{"formula": "LaHfSbO6", "sg": "P312", "case": "-0.5% biaxial strain in the (11-20) plane", "xc": "MS1", "onset energy of strong light absorption (abs. coeff. 10/μm) [eV]": 4.768, "reflectance at 589 nm [%]": 11.39, "n(589 nm)": 2.019, "optical constant k at λ = 589 nm": 0.000, "n(193 nm)": 2.433, "optical constant k at λ = 193 nm": 0.442}
{"formula": "Mg3TeSe2", "sg": "Immm", "xc": "r²SCAN", "onset energy of strong light absorption (abs. coeff. 10/μm) [eV]": 3.699, "reflectance at 589 nm [%]": 21.71, "n(589 nm)": 2.745, "optical constant k at λ = 589 nm": 0.009, "n(193 nm)": 2.447, "optical constant k at λ = 193 nm": 2.119}
{"formula": "SrCaBi4O8", "sg": "Cm", "xc": "DD-RSH-CAM", "onset energy of strong light absorption (abs. coeff. 10/μm) [eV]": 4.864, "reflectance at 589 nm [%]": 12.92, "n(589 nm)": 2.122, "optical constant k at λ = 589 nm": 0.000, "n(193 nm)": 2.432, "optical constant k at λ = 193 nm": 1.099}
{"formula": "Cd2Pb2SeTe3", "sg": "Amm2", "xc": "SOGGA", "onset energy of strong light absorption (abs. coeff. 10/μm) [eV]": 1.657, "reflectance at 589 nm [%]": 37.76, "n(589 nm)": 3.670, "optical constant k at λ = 589 nm": 1.332, "n(193 nm)": 1.177, "optical constant k at λ = 193 nm": 1.808}
{"formula": "Na4AlGaF10", "sg": "C2/m", "case": "+5.4% shear strain between [100] and [010]", "xc": "GGA-PBEsol", "onset energy of strong light absorption (abs. coeff. 10/μm) [eV]": 6.776, "reflectance at 589 nm [%]": 2.574, "n(589 nm)": 1.382, "optical constant k at λ = 589 nm": 0.000, "n(193 nm)": 1.593, "optical constant k at λ = 193 nm": 0.082}
{"formula": "SrBi2O6", "sg": "P-31m", "case": "+2% uniaxial strain along [11-20]", "xc": "evGW0@PBEsol", "onset energy of strong light absorption (abs. coeff. 10/μm) [eV]": 3.568, "reflectance at 589 nm [%]": 12.21, "n(589 nm)": 2.074, "optical constant k at λ = 589 nm": 0.000, "n(193 nm)": 2.040, "optical constant k at λ = 193 nm": 0.591}
{"formula": "Ag4C4N4Te3S", "sg": "Pm", "case": "+3% biaxial strain in the (001) plane", "xc": "evGW0@r2SCAN", "onset energy of strong light absorption (abs. coeff. 10/μm) [eV]": 3.762, "reflectance at 589 nm [%]": 12.54, "n(589 nm)": 2.097, "n(193 nm)": 1.938, "optical constant k at λ = 193 nm": 1.566}
{"formula": "SiGe", "sg": "P-4m2", "case": "+1% biaxial strain in the (100) plane", "xc": "B3LYP", "onset energy of strong light absorption (abs. coeff. 10/μm) [eV]": 3.141, "reflectance at 589 nm [%]": 32.43, "n(589 nm)": 3.645, "optical constant k at λ = 589 nm": 0.025, "n(193 nm)": 1.816, "optical constant k at λ = 193 nm": 3.321}
{"formula": "Ba2BiTaO6", "sg": "R-3", "case": "at 6 GPa", "xc": "r²SCAN", "onset energy of strong light absorption (abs. coeff. 10/μm) [eV]": 3.563, "reflectance at 589 nm [%]": 16.73, "n(589 nm)": 2.384, "optical constant k at λ = 589 nm": 0.000, "n(193 nm)": 2.145, "optical constant k at λ = 193 nm": 1.585}
{"formula": "KSc2NbO6", "sg": "R3", "xc": "HSE", "onset energy of strong light absorption (abs. coeff. 10/μm) [eV]": 5.470, "reflectance at 589 nm [%]": 10.94, "n(589 nm)": 1.988, "optical constant k at λ = 589 nm": 0.000, "n(193 nm)": 2.545, "optical constant k at λ = 193 nm": 0.542}
{"formula": "AlBiTe", "sg": "Pnma", "xc": "r²SCAN", "onset energy of strong light absorption (abs. coeff. 10/μm) [eV]": 1.991, "reflectance at 589 nm [%]": 39.44, "n(589 nm)": 4.276, "optical constant k at λ = 589 nm": 0.640, "n(193 nm)": 1.098, "optical constant k at λ = 193 nm": 2.147}
{"formula": "LiTcO4", "sg": "Cmcm", "case": "on the lattice of LiMnO4", "xc": "HSE", "onset energy of strong light absorption (abs. coeff. 10/μm) [eV]": 4.895, "reflectance at 589 nm [%]": 11.90, "n(589 nm)": 2.054, "optical constant k at λ = 589 nm": 0.000, "n(193 nm)": 1.492, "optical constant k at λ = 193 nm": 1.362}
{"formula": "K4Te3Se", "sg": "Pm", "xc": "r²SCAN", "onset energy of strong light absorption (abs. coeff. 10/μm) [eV]": 1.837, "reflectance at 589 nm [%]": 36.23, "n(589 nm)": 2.934, "optical constant k at λ = 589 nm": 1.711, "n(193 nm)": 1.749, "optical constant k at λ = 193 nm": 1.696}
{"formula": "PoBiBr", "sg": "P3m1", "case": "+3% uniaxial strain along [11-20], other dimensions held", "xc": "rev-vdW-DF2", "onset energy of strong light absorption (abs. coeff. 10/μm) [eV]": 1.544, "reflectance at 589 nm [%]": 48.35, "n(589 nm)": 4.880, "optical constant k at λ = 589 nm": 1.794, "n(193 nm)": 0.787, "optical constant k at λ = 193 nm": 0.764}
{"formula": "MoO3-II", "case": "-1% biaxial strain in the (001) plane", "observed": "unstrained MoO3 (Pnma): refractive index = 2.3", "xc": "MS-B86bl", "onset energy of strong light absorption (abs. coeff. 10/μm) [eV]": 3.204, "reflectance at 589 nm [%]": 21.58, "n(589 nm)": 2.735, "optical constant k at λ = 589 nm": 0.000, "n(193 nm)": 1.560, "optical constant k at λ = 193 nm": 1.216}
{"formula": "downeyite (SeO2)", "case": "-3.6% uniaxial strain along [100], other dimensions held", "observed": "unstrained SeO2 (P42/mbc): refractive index = 1.76 (at 589 nm)", "xc": "rev-vdW-DF2", "onset energy of strong light absorption (abs. coeff. 10/μm) [eV]": 3.726, "reflectance at 589 nm [%]": 16.80, "n(589 nm)": 2.389, "optical constant k at λ = 589 nm": 0.000, "n(193 nm)": 1.536, "optical constant k at λ = 193 nm": 1.479}